compound & system & theory & remark & thermochemical threshold energy at 0 K [eV] \\
\hline
gas-phase dissociative ionization e⁻ + TeH(NMe2) → Te(NMe2)⁺ + H + 2 e⁻ & - & B2GP-PLYP-D3(BJ)//ωB97X-D3(BJ) & not checked against measurements & 9.81 \\
gas-phase dissociative electron attachment e⁻ + Si(NH2)(OMe)3 → Si(OMe)3 + NH2⁻ & - & ωB97M-V//ωB97X-D3(BJ) & not checked against measurements & 4.34 \\
gas-phase dissociative electron attachment e⁻ + SiMe3(O2CH) → SiMe3⁻ + O2CH & - & PBE0-D3(BJ)//ωB97X-D3(BJ) & not checked against measurements & 4.38 \\
fragmentation of gaseous TiCl(OH)2 into TiCl(OH) and OH⁻ upon electron capture & - & B2GP-PLYP-D3(BJ)//ωB97X-D3(BJ) & not checked against measurements & 3.29 \\
the gas-phase ion-pair formation e⁻ + SiCl4(PMe3) → SiCl3(PMe3)⁺ + Cl⁻ + e⁻ & - & ωB97M-V//ωB97X-D3(BJ) & not checked against measurements & 5.43 \\
I⁻ formation from gaseous MoI5 by electron-induced ion-pair dissociation, leaving MoI4⁺ & - & PBE0-D3(BJ)//ωB97X-D3(BJ) & not checked against measurements & 5.69 \\
gas-phase dissociative ionization e⁻ + MgMeCl → MgMe + Cl⁺ + 2 e⁻ & - & CCSD(T)//ωB97X-D3(BJ) & not checked against measurements & 17.82 \\
dissociative attachment of a free electron to H3PO3 (gas phase, products HOPHO2⁻ and H) & parent molecule: phosphonic acid & CCSD(T)//ωB97X-D3(BJ) & not checked against measurements & 0.63 \\
gas-phase dissociative electron attachment e⁻ + Zr(tBu)Cl3 → ZrCl3⁻ + tBu & - & B2GP-PLYP-D3(BJ)//ωB97X-D3(BJ) & not checked against measurements; a ground state's spin is unsure; spin-contaminated & 1.45 \\
gas-phase dissociative ionization e⁻ + WCp2 → WCp⁺ + Cp + 2 e⁻ & - & r²SCAN-D4//ωB97X-D3(BJ) & not checked against measurements; a ground state's spin is unsure & 11.92 \\
the gas-phase dissociative electron attachment e⁻ + Zn(OH)(Me-amd) → Zn(Me-amd)⁻ (rearranged) + OH & Me-amd: N,N'-dimethylacetamidinato & r²SCAN-D4//ωB97X-D3(BJ) & not checked against measurements & 2.84 \\
the gas-phase dissociative electron attachment e⁻ + SiH2FI → SiH2F⁻ + I & - & PBE0-D3(BJ)//ωB97X-D3(BJ) & not checked against measurements & 1.88 \\
gas-phase dissociative ionization e⁻ + 2-C5F8 → CF3CCCF2CF2 + F⁺ + 2 e⁻ & parent molecule: octafluoro-2-pentyne & ωB97M-V//ωB97X-D3(BJ) & - & 22.78 \\
AlH3⁺ + NH3 + 2e⁻ channel in electron ionization of gas-phase AlH3(NH3) & - & r²SCAN-D4//ωB97X-D3(BJ) & not checked against measurements & 11.36 \\
dissociative electron capture by gaseous SnF2I to give SnF2 + I⁻ & - & CCSD(T)//ωB97X-D3(BJ) & not checked against measurements & -2.50 \\
gas-phase EI fragmentation pathway GeF2(NH2)2 + e⁻ → GeF(NH2)2 + F⁺ + 2e⁻ & - & r²SCAN-D4//ωB97X-D3(BJ) & not checked against measurements & 22.96 \\
the gas-phase ion-pair formation e⁻ + GaMeF2 → GaMeF⁺ + F⁻ + e⁻ & - & B2GP-PLYP-D3(BJ)//ωB97X-D3(BJ) & not checked against measurements & 9.40 \\
dissociative attachment of a free electron to SiFClBrI (gas phase, products SiClBrI⁻ and F) & - & PBE0-D3(BJ)//ωB97X-D3(BJ) & not checked against measurements & 3.11 \\
gas-phase dissociative ionization e⁻ + GaMe(NHMe) → Ga(NHMe) + CH3⁺ + 2 e⁻ & - & CCSD(T)//ωB97X-D3(BJ) & not checked against measurements & 10.92 \\
dissociative electron capture by gaseous MnOF to give MnF + O⁻ & - & PBE0-D3(BJ)//ωB97X-D3(BJ) & not checked against measurements & 2.59 \\
gas-phase dissociative ionization e⁻ + Cu(acac)(PH3) → Cu(acac) + PH3⁺ + 2 e⁻ & acac: acetylacetonato & ωB97M-V//ωB97X-D3(BJ) & not checked against measurements & 11.14 \\
gas-phase EI fragmentation pathway MoO(NH2)2 + e⁻ → Mo(NH2)2 + O⁺ + 2e⁻ & - & CCSD(T)//ωB97X-D3(BJ) & not checked against measurements; a large triples correction; a ground state's spin is unsure & 20.23 \\
gas-phase dissociative ionization e⁻ + RhMe(CO)4 → Rh(CO)4 + CH3⁺ + 2 e⁻ & - & PBE0-D3(BJ)//ωB97X-D3(BJ) & not checked against measurements & 11.90 \\
O⁻ formation from gaseous IrO2(OH) by electron-induced ion-pair dissociation, leaving IrO(OH)⁺ & - & B2GP-PLYP-D3(BJ)//ωB97X-D3(BJ) & not checked against measurements & 13.05 \\